According to r2SCANh, Ni₂Ge₃O₈ (C2/m) has a r2SCANh band gap of 3.78 eV and a difference between the direct and fundamental band gaps (r2SCANh) of 0.00 eV.